DFT results

| Compound | Space group | System | Functional | Volume change [%] |
|---|---|---|---|---|
| HgBaF4 | No. 166 | 4 GPa | GGA-PBEsol | -4.532 |
| SnAu3 | No. 187 | 2.5 GPa | DFT-LDA | -1.815 |
| In2PCl | P-6m2 | at 4 GPa | rev-vdW-DF2 | -16.19 |
| SrTi2ZrO6 | P4/mmm | at 16 GPa | GGA-PBE | -7.352 |
| Al4ScBN6 | No. 156 | 3 GPa | GGA-PBEsol | -1.488 |
| ZrTa4C5 | R-3m | at 10 GPa | GGA-PBE | -3.053 |
| HfZrS4 | P-3m1 | at 2 GPa | PBE+D3(BJ) | -4.636 |
| SrTiO3 (strontium titanate) | No. 99 | 15 GPa | GGA-PBEsol | -6.845 |
| Zr4CAs4 | I4/mmm | at 1 GPa | GGA-PBEsol | -1.180 |
| Ru4WNbTa2 | No. 99 | 4 GPa | r²SCAN | -1.498 |
| PbGe2C | No. 156 | 2 GPa | rev-vdW-DF2 | -2.764 |
| ScCdInO4 | R3m | at 12 GPa | GGA-PBE | -7.351 |